Calculated properties

SiF$_{3}$CH$_{3}$* → SiF$_{2}$CH$_{3}$* + F* on Co/Si-terminated CoSi$_{2}$(110) / rev-vdW-DF2 / Si-F bond length in the transition state (breaking bond) 1.76 Å / ν‡ (magnitude of the imaginary frequency, fixed slab) 65 cm⁻¹ / net atomic Bader charges summed over the adsorbate in the transition state -0.48 e / ZPE correction to the forward barrier -0.04 eV
diniobium nitride [P$\bar{3}$1m, #162], beryllium replacing nitrogen, lowest-energy inequivalent site, rich limits bounded by the elemental phases or spontaneous vacancy formation, competing compounds not considered / RPBE on r²SCAN geometries (remark: not checked against measurements) / Be impurity formation energy in the Nb-rich limit, referenced to bulk Be 0.89 eV / Be impurity formation energy in the N-rich limit, referenced to bulk Be 3.33 eV
zinc-blende ZnS, boron replacing zinc / HSE06 (remark: this method missed its lab check) / maximum stable charge state, q$_{max}$ 1 e / lowest stable defect charge state -1 e
initially pristine (10$\bar{1}$0) surface of β-Si$_{3}$N$_{4}$ in which 0.8 nitrogen atoms per nm² have each been exchanged for 3 Br, reaction N(surface) + 3/2 Br2(g) → 3 Br(surface) + 1/2 N2(g), 1.32 nm² surface cell / HSE06//r²SCAN+rVV10 (remark: not checked against measurements; a rebuilt layer, which a real surface needn't reach) / average reaction energy from zero to this coverage -7.51 eV
non-crystalline Ga-Zn oxide of metal composition Ga:Zn = 2:1, Zn atom (with a share of the trapped electrons; neighbours O at 1.91, 2.00 and 2.35 Å; nearest metal Zn at 2.31 Å; 2.58 Å from the defect) at interstitial H (charge -1; as a hydroxyl; nearest metals Ga at 2.5 Å, Zn at 2.5 Å, Zn at 2.5 Å, Zn at 2.6 Å and Ga at 2.7 Å) / r²SCAN ΔSCF (remark: not checked against measurements; a learned potential made the glass; metals trap two of the electrons; includes a lasting rearrangement of the glass; without the cell's charged background, about 0.2 eV higher per unit of positive charge) / XPS chemical shift ΔE$_{b}$ of the Zn 2p level relative to its mean in the defect-free film -0.61 eV
reaction Cu(P(CH3)3)Cp(g) + 1/3 (CH3)2NNH2(g) → Cu(s) + CpH(g) + P(CH3)3(g) + 1/3 CH3NCH2(g) + 1/6 N2(g) / ωB97M-V with measured sublimation enthalpies (remark: this method missed its lab check) / ΔH$_{rxn}$(298 K) -0.19 eV
reaction Ni(CH$_{2}$CHCH$_{2}$)$_{2}$* → Ni(CH$_{2}$CHCH$_{2}$)* + CH$_{2}$CHCH$_{2}$* on Al/Ni-terminated NiAl(110) precovered with 10.7 H per nm², surface cell area 0.94 nm² / harmonic transition-state theory on optB88-vdW//rev-vdW-DF2 (remark: the same calculation in rev-vdW-DF2 missed its lab check on clean surfaces' barriers; the layer rearranges into a higher form than its reference, and a lower one may exist; may be too fast, as any rise to the separated fragments isn't counted) / base-10 logarithm of the forward reaction rate constant in s⁻¹ at 200 °C 12.8 / base-10 logarithm of the forward reaction rate constant in s⁻¹ at 300 °C 12.8 / base-10 logarithm of the forward reaction rate constant in s⁻¹ at 400 °C 12.9 / log10 of the reactive uptake coefficient at 300 °C, excluding site blocking by the layer 0.0
isolated Zn adatom on Rh(111) / transition-state theory on RPBE with PBEsol's prefactor (remark: the same calculation in r2SCAN+rVV10 missed its lab check on barriers; only a scale, as the barrier is under 3 kT) / site-to-site jump frequency per path along the easiest direction at 100 °C 1.4e+11 s⁻¹ / site-to-site jump frequency per path along the easiest direction at 250 °C 3e+11 s⁻¹ / site-to-site jump frequency per path along the easiest direction at 400 °C 4.5e+11 s⁻¹
zero-bias junction of w-Al$_{0.67}$Sc$_{0.33}$N(0001) with Si-terminated CoSi$_{2}$(111) on both sides, 8 cation planes thick, ordered alloy with zigzag chains of the rarer cation, fluorite-type CoSi2 strained to fit the film, abrupt single-domain model, polarized from bottom to top, with one N vacancy in the outermost layer at the bottom interface, one per 83 Å², neutral cell, planes counted from the interface that the polarization points away from / r²SCAN+rVV10 (remark: not checked against measurements; an electrode reconstructed) / Bader charge averaged over the cations in cation plane 1 2.05 e / Bader charge averaged over the cations in cation plane 2 2.23 e / Bader charge averaged over the cations in cation plane 3 2.23 e / Bader charge averaged over the cations in cation plane 4 2.23 e / Bader charge averaged over the cations in cation plane 5 2.23 e / Bader charge averaged over the cations in cation plane 6 2.23 e
hafnium carbide [Fm$\bar{3}$m, #225], antimony diffusing by the vacancy mechanism, on the C sublattice, in a pair with one C vacancy / optB86b-vdW on r²SCAN geometries (remark: not checked against measurements; activation energies built on it missed their lab check) / barrier to long-range 3D migration 3.90 eV / highest transition-state energy among the impurity hops, referenced to the ground-state impurity–vacancy complex 3.35 eV
non-crystalline In-Zn oxide of metal composition In:Zn = 5:1, Zn atom (bonded to 5 O at 1.97 to 2.24 Å), pristine structure from quench run 7 / LAK on r²SCAN geometries (remark: such values missed their lab check; a learned potential made the glass) / ⁶⁷Zn quadrupole coupling constant (C_Q) -18.0 MHz
A-type lanthanum oxide, tin replacing lanthanum, charge -2, spin 1/2, about C1 symmetry, nucleus: Sn with 3 O at 2.27 to 2.31 Å, part of the defect and with the most spin / DD-PBE0 on HSE06 geometries (remark: this charge is never the stable one) / N↑ − N↓ in the atom's Voronoi cell 0.406 electrons
polar orthorhombic (Pca21) Hf0.5Zr0.5O2 with Sc on 6.25% of the cation sites and H on 3.12% of the anion sites, stress-free, one quasi-random Hf15Zr15Sc2O62H2 cell / r²SCAN+rVV10 / average Born effective charge of Sc 3.90 e / average Born effective charge of Hf 5.22 e / average Born effective charge of Zr 5.31 e / average Born effective charge of O -2.64 e / average Born effective charge of H -0.98 e
bare Ir(111), band of the Ir-O stretch of O bonded to Ir and Mo (one mode per cell) at the reacting site after the step MoO2Cl* → MoO2* + Cl* (earlier: MoO2Cl2 dissociates at its bond to Cl), 1.0 nm² cell / PBEsol (remark: not checked against measurements; the product may have lower forms) / IR intensity per cell with the field normal to the surface 5.3 km/mol
NH$_{2}$-terminated α-cristobalite SiO$_{2}$(101) (4.9 NH$_{2}$/nm²), Al atom (in AlCl2; bonded to 2 Cl, and to 2 N of the surface) of the adsorbed product of the step N-H* + AlCl3 → N-AlCl2* + HCl, at a coverage of 0.61/nm² / HSE06 ΔSCF on r²SCAN+rVV10 geometries (remark: its lab check passed, but had no case like this; one of several forms of this termination; the surface is metastable, as it has a lower form; its calibration, in a metal, may not carry over; the product may have lower forms) / binding energy E$_{b}$ of the aluminum 2p3/2 level with respect to the vacuum level of the surface without adsorbates (calibrated to one measured line) 78.93 eV
[VF$_{5}$(H$_{2}$O)]− in water, oct., spin mult. 2 / B3LYP-D4/C-PCM with 12 explicit outer waters / average first-shell V–F distance 1.841 Å / mean V–O(water) bond distance 2.007 Å / hydrogen-bond number N$_{HB}$ (donor: solute, acceptor: outer waters) 2 / number of hydrogen bonds accepted from outer-sphere water molecules 5
SiO2 on the polar faces of 4H-SiC, C atom (bonded to 3 Si at 1.77 to 1.78 Å; 2.1 Å from the defect's centre; 5.9 Å into the 4H-SiC from the interface at the C face (000-1) of 4H-SiC) at a Si vacancy (charge -3; spin moment 1 μB; 3.8 Å into the 4H-SiC from the interface at the C face (000-1) of 4H-SiC) in a stack / PBEsol ΔSCF on HSE06 geometries (remark: atoms' shifts narrowly missed their lab check; one small model of the interface) / initial-state term of ΔE$_{B}$(C 1s) relative to the same atom in the defect-free model -2.64 eV / final-state contribution to the C 1s core-level shift relative to the same atom without the defect -0.25 eV
carbon [Fd$\bar{3}$m, #227], defect pair of substitutional boron and substitutional magnesium, charge 0, spin 1/2, about Cs symmetry, nucleus: B with 3 C at 1.52 Å and 1 Mg at 1.88 Å, part of the defect, 3.24 Å from the atom with the most spin / HSE06 (remark: in a test radical the isotropic part was over 25% off the all-electron value) / isotropic ¹¹B hyperfine coupling constant -5.63 MHz / axial part b of the boron-11 hyperfine tensor (where A∥ = a + 2b) 0.54 MHz
zinc-blende GaP [F-43m], Tc on Ga's site, charge -1, spin 1/2, about C3v symmetry, nucleus: Tc with 4 P at 2.29 to 2.33 Å, part of the defect and with the most spin / DD-PBE0 on HSE06 geometries / N↑ − N↓ in the atom's Voronoi cell 0.497 electrons
wet-etch step in which aqueous H$_{3}$O⁺ breaks the Si-Cl bond of Si(SiH$_{3}$)$_{3}$-Cl (a model cluster for silicon previously etched with a halogen) by acid hydrolysis, explicit solvation by 4 further H2O, 1 mol dm⁻³ etchant, by an associative mechanism / ωB97M-V/C-PCM//B3LYP-D4 (remark: this method missed its lab check; probably too high, as the hydronium must stay beside the bond) / activation free energy at 25 °C (largest rise from the reactants or any earlier minimum) 68.5 kJ/mol / log10 of the reaction rate per bond in 1/s from the Eyring equation at 25 °C with 1 M etchant 0.8
amorphous In-Ga-Zn-O (In:Ga:Zn = 5:1:6), Zn atom (bonded to 4 O; 3.75 Å from the defect) at an O vacancy with one H 2.1 Å away (charge -1; as H on metal; the missing O was bonded to 2 In and 2 Zn; the metals nearest to the vacant site are In at 1.4 Å, Zn at 2.2 Å, Zn at 2.6 Å, Zn at 2.7 Å and In at 2.7 Å) / LAK on r²SCAN geometries (remark: such values missed their lab check; a learned potential made the glass; the structure isn't a minimum in HSE06; it may ionize in a larger cell; metals trap two of the electrons, and in HSE06 such forms are almost never as stable as charge +1) / ⁶⁷Zn quadrupole coupling constant (C_Q) 15.6 MHz
reaction Hf(MeCp)2(NH)* → Hf(MeCp)(NH)* + (MeCp)* on Hf/N-terminated HfN(100) / RPBE//rev-vdW-DF2 (remark: this method puts whole depositions too far uphill; an adsorbate's ring lies on the surface, and has nearly left its metal) / reaction energy with each species adsorbed separately -0.46 eV
ZrO$_{2}$:Ga (Pca2₁, 6.25% cation-site substitution, 1.56% of O sites vacant for charge balance), 0% biaxial strain relative to the polar phase's (001) plane, lowest-energy orientation for this phase, one Zr$_{30}$Ga$_{2}$O$_{63}$ SQS cell / HSE06 on r²SCAN+rVV10 geometries (remark: not checked against measurements) / calculated E$_{g}$ (counting any defect levels) 5.14 eV
gaseous ZnEtI, name: ethyliodozinc / G0W0@ωB97X-D3(BJ)//ωB97X-D3(BJ) (remark: not checked against measurements) / binding energy of occupied level 2, counted from the highest, with levels of like energy grouped 9.9 eV / binding energy of occupied level 3, counted from the highest, with levels of like energy grouped 11.8 eV / binding energy of occupied level 4, counted from the highest, with levels of like energy grouped 12.8 eV / binding energy of occupied level 5, counted from the highest, with levels of like energy grouped 13.1 eV / binding energy of occupied level 6, counted from the highest, with levels of like energy grouped 14.8 eV / binding energy of occupied level 7, counted from the highest, with levels of like energy grouped 15.3 eV
oxidation of the In–P bond in the InP cluster model In(OH)$_{2}$(H$_{2}$O)-PH$_{2}$ by H$_{2}$O$_{2}$ in aqueous solution, additional explicit waters: none, etchant: 1 mol/L, oxidation mechanism: stepwise / ωB97M-V/SMD//B3LYP-D4 (remark: this method missed its lab check; B3LYP-D4 and ωB97M-V disagree, so the saddle may be misplaced; probably too high, as this functional overestimates saddles with a long O-O bond; the metal has fewer neighbors than in many solids, so may react far more easily than its film; the metal may hold too few waters; ωB97M-V's barriers on metals are below measured ones) / gas-phase electronic contribution to the activation free energy at 25 °C 43.3 kJ/mol / continuum solvation correction ΔΔG_solv to the free-energy barrier at 25 °C 45.9 kJ/mol / ΔZPE‡ at 25 °C -2.3 kJ/mol / thermal enthalpy term in the activation free energy at 25 °C -2.1 kJ/mol / entropic barrier −TΔS‡ at 25 °C 44.7 kJ/mol
beta-silicon carbide, zinc replacing silicon, 3C polytype, charge 0, spin 1, about C3v symmetry, nucleus: Zn with 4 C at 1.96 to 2.09 Å, part of the defect, 2.08 Å from the atom with the most spin / HSE06 (remark: the isotropic part lacks core polarization) / ⁶⁷Zn HFC tensor eigenvalue of least magnitude -39.6 MHz / ⁶⁷Zn HFC tensor eigenvalue of intermediate magnitude -39.6 MHz / ⁶⁷Zn A-tensor principal value (largest by magnitude) -57.8 MHz
a single Mg adatom at a close-packed step of Ta(110) / PBEsol / energy at the lower step edge relative to the terrace -0.465 eV
HfSiO4 [I41/amd], La on Hf's site next to N on O's site, in its lowest form at each charge / r²SCAN (remark: the pair may not be bound; not checked against measurements) / minimum eigenvalue of the elastic dipole tensor P(q = -2), electron chemical potential at the VBM (positive for a defect that expands the host) 30.7 eV / intermediate principal value of the force dipole tensor (elastic dipole, positive for dilation of the crystal) in the -2 charge state, E$_{F}$ at the valence band top 31.0 eV / maximum eigenvalue of the elastic dipole tensor P$_{ij}$ for q = -2 and E$_{F}$ = E$_{VBM}$ (positive = expansive) 36.5 eV
reaction Co(CH3CH(CH3)NCHCNCH(CH3)CH3)* → Co* + CH3CH(CH3)NCHCNCH(CH3)CH3* on Co/Si-terminated CoSi(100) precovered with 12.8 Si per nm², surface cell area 1.56 nm² / harmonic transition-state theory on r²SCAN+rVV10//rev-vdW-DF2 (remark: the same calculation in rev-vdW-DF2 missed its lab check on clean surfaces' barriers; the surface itself rearranges; the path may rise further; only an estimate, as no saddle converged; the slab's lower magnetic state isn't used) / base-10 logarithm of the forward reaction rate constant in s⁻¹ at 200 °C 0.4 / base-10 logarithm of the forward reaction rate constant in s⁻¹ at 300 °C 2.4 / base-10 logarithm of the forward reaction rate constant in s⁻¹ at 400 °C 3.8
non-crystalline In-Ga oxide of metal composition In:Ga = 1:1, O atom (bonded to 2 In and 1 Ga; 2.93 Å from the defect) at interstitial H (charge +1; as a hydroxyl; nearest metals Ga at 2.3 Å, Ga at 2.4 Å, Ga at 2.7 Å, Ga at 2.8 Å and In at 2.9 Å) / LAK on r²SCAN geometries (remark: such values missed their lab check; a learned potential made the glass) / ¹⁷O NMR quadrupolar coupling parameter C_Q 5.44 MHz
Cl + Ga(C$_{2}$H$_{5}$)$_{3}$ → HCl + Ga(C$_{2}$H$_{4}$)(C$_{2}$H$_{5}$)$_{2}$ (abstraction, gas phase) / PBE0-D3(BJ)//ωB97X-D3(BJ) / heat of reaction ΔH at 298 K -63.6 kJ/mol
boron arsenide [F$\bar{4}$3m, #216], Fe_B at the (111) CTB, rotational twin, defect charge q = 0 / r²SCAN (remark: not checked against measurements) / segregation energy at the site closest to the fault plane (negative = bound) 0.058 eV / segregation energy at the lowest-energy site near the fault (negative = bound) -0.016 eV / change in fault energy per 1% of sites, estimated for a dilute random solid solution 3.5 mJ/m²